First-principles data

Calculations on the (010) face of NbVO5 [Cm] (slab thickness = 9.3 Å) with RPBE yield an ionization potential of 6.52 eV.

Calculations on the (11-20) face of Ca3SSe2 [P-6m2] (slab thickness = 10.2 Å) with PET-OMat-S (machine-learned potential) yield a surface energy of 0.70 J/m2.

With rev-vdW-DF2, we obtain for a two-dimensional structure of ScHO2 [Cmc21] (3-layer) an ionization potential of 5.49 eV.

Calculations on AlIn2GaP4 [P-42m] with PBEsol yield a volume of 22.7 Å³/atom.

Calculations on Pb(Pt) (site 3 of 4) in FeCo6Pt7 [P4/mmm] (7.14% Pb substitution) with PBE yield a density of states within about 0.4 eV of the Fermi level of 1.147 states/eV per atom, a spin polarisation near the Fermi level of -60.75 %, a net spin moment of the cell of 32.54 μB and a largest spin moment on one atom of 2.993 μB.

Calculations on a two-dimensional structure of ordered In0.5Ga0.5Te [P63mc] (2-layer) with PBE+D3(BJ) yield an electron effective mass of 0.28 m_e.

Calculations on B(Si) (next to 1 Si and 3 Sn) in ordered Si0.5Ge0.25Sn0.25 [P3m1] (1/18 substitution) with LDA (remark: doubtful: it includes the strain energy of another functional's geometry) yield a substitution energy of 0.39 eV.

Calculations on Mg substituting for In in InAg3O2 [R-3m] (1 in 4) with r2SCAN yield a density of states within about 0.4 eV of the Fermi level of 0.158 states/eV per atom.

Calculations on Zr(Ta) in Hf2TaNbN4 [P3m1] (1/4 substitution) with PBE yield a density of states within about 0.4 eV of the Fermi level of 0.293 states/eV per atom.

With PBE, we obtain for Pd5Cu2 [C2/m] a lattice constant a of 11.76 Å, a lattice constant b of 2.761 Å, a lattice constant c of 6.703 Å, a density of 10.81 g/cm³, a mean distance to the nearest neighbour of 2.673 Å and a β of the conventional cell of 111.5 °.

Calculations on the (11-20) surface of MnFe2Co [P3m1] (4.9 Å film) with PBEsol (remark: doubtful: the cells may differ in a second way, such as a distortion that only some of them made, so their differences needn't come from the stated change) yield a surface energy of 3.84 J/m2.

With revPBE, we obtain for the (100) face of ordered Si0.5Ge0.5 [Iba2] (10.2 Å thick hydrogen-passivated film) (remark: doubtful: it includes the strain energy of another functional's geometry) a surface energy relative to the bulk and H2 molecules of 0.217 J/m².